With r2SCAN meta-GGA, we obtain for Li2ZnGeS4 (space group #42) a lattice parameter a of 7.454 Å, a lattice constant b of 7.457 Å, a c of 11.32 Å, a ρ of 2.958 g cm⁻³, a nearest-neighbor distance averaged over all atoms of 2.285 Å and an avg. distance from Zn to its 4 NNs of 2.357 Å. In the lab, Li2ZnGeS4 (α, orthorhombic) shows a density of 2.922 g/cm³ (X-ray density). With r2SCAN meta-GGA, we obtain for Ge replacing Al (Ge$_{\mathrm{Al}}$) in Zr$_5$Al$_3$N (space group #193) (1/12 substitution) a lattice parameter a of 8.181 Å, a c of 5.691 Å, an average distance from the impurity site to the 13 nearest atoms of 3.095 Å and a relative change in mean atomic volume of -0.236 %. Calculations on P replacing N (P$_{\mathrm{N}}$) in Ge$_2$N$_2$O (space group #36) (with 4.17% phosphorus) with HSE06 hybrid DFT yield a lattice parameter a of 9.374 Å, a lattice constant b of 5.809 Å, a c of 5.164 Å, an average distance from the impurity site to the 3 nearest atoms of 2.234 Å and a relative change in mean atomic volume of 1.156 %. Calculations on Ag$_2$Ga$_3$Al$_6$ (space group #166) with r2SCAN meta-GGA yield a lattice parameter a of 2.928 Å and a c of 73.23 Å. With r2SCAN meta-GGA, we obtain for RuCu$_2$Al$_6$ (space group #164) a lattice parameter a of 4.040 Å and a c of 10.24 Å. Calculations on Au replacing Ga (Au$_{\mathrm{Ga}}$) (site 1 of 3) in Ga$_7$Te$_{10}$ (space group #155) (1/14 substitution) with r2SCAN meta-GGA yield a lattice parameter a of 14.67 Å, a c of 17.77 Å, an average distance from the impurity site to the 4 nearest atoms of 2.683 Å and a relative change in mean atomic volume of -0.399 %. Calculations on Ag5In (space group P-62m) with r2SCAN meta-GGA yield a lattice parameter a of 5.075 Å and a c of 4.829 Å. Calculations on Sc$_3$CoAg$_2$ (space group #65) with r2SCAN meta-GGA yield a lattice parameter a of 4.634 Å, a lattice constant b of 13.85 Å, a c of 6.814 Å, a ρ of 6.220 g cm⁻³, a nearest-neighbor distance averaged over all atoms of 2.772 Å and an avg. distance from Co to its 8 NNs of 2.765 Å. Calculations on Cs$_2$PbCl$_2$At$_2$ (space group #139) with HSE06 hybrid DFT yield a lattice parameter a of 5.757 Å, a c of 19.66 Å, a ρ of 4.913 g cm⁻³, a nearest-neighbor distance averaged over all atoms of 3.263 Å and a minimum nearest-neighbour distance of 2.879 Å. Calculations on Ce replacing Sr (Ce$_{\mathrm{Sr}}$) in Ruddlesden-Popper distrontium titanate (space group #139) (1/10 substitution) with DFT (PBEsol) yield a lattice parameter a of 3.880 Å, a c of 12.42 Å, an average distance from the impurity site to the 9 nearest atoms of 2.564 Å and a relative change in mean atomic volume of -0.111 %. Calculations on Ti replacing Hf (Ti$_{\mathrm{Hf}}$) (site 2 of 3) in Hf$_3$TaN$_4$ (space group #25) (1/12 substitution) with r2SCAN meta-GGA yield a lattice parameter a of 3.083 Å, a lattice constant b of 5.441 Å, a c of 5.348 Å, an average distance from the impurity site to the 6 nearest atoms of 2.250 Å and a relative change in mean atomic volume of -0.945 %. With r2SCAN meta-GGA, we obtain for SnSe (space group I4/mmm) a lattice parameter a of 4.270 Å and a c of 13.04 Å. Calculations on Mg replacing Cd (Mg$_{\mathrm{Cd}}$) (site 2 of 3) in Cd$_5$HgSSe$_5$ (space group #146) (1/10 substitution) with r2SCAN meta-GGA yield a lattice parameter a of 7.451 Å, a c of 21.06 Å, an average distance from the impurity site to the 4 nearest atoms of 2.561 Å and a relative change in mean atomic volume of -0.795 %. With r2SCAN+D3(BJ), we obtain for Pt replacing Ta (Pt$_{\mathrm{Ta}}$) (site 1 of 2) in 6R-tantalum(IV) selenide (1/8 substitution) a lattice parameter a of 3.477 Å, a c of 37.69 Å, an average distance from the impurity site to the 6 nearest atoms of 2.580 Å and a relative change in mean atomic volume of 0.113 %. With r2SCAN meta-GGA, we obtain for Y3WO7 (space group C2221) a lattice parameter a of 7.517 Å, a lattice constant b of 10.45 Å and a c of 7.421 Å. With HSE06 hybrid DFT, we obtain for NaAlPO4F (space group C2/c) a lattice parameter a of 6.439 Å, a lattice constant b of 8.234 Å and a c of 6.918 Å.